DFT results

formula; space group; system; functional; calculated gap between filled and empty levels [eV]
wolframite-type indium vanadate; P2/c; vanadium-site gallium, 1 of 4 replaced; r2SCAN+D3(BJ); 0.293